Simulation summary

Crystal; Symmetry; Functional; Enthalpy of mixing ΔH_mix from the P42/mnm end members SnO₂ and ZrO₂ [meV/atom]
zirconium tin oxide (Zr₃SnO₈); Immm, #71; MACE-MPA-0 (machine-learned potential); 26.87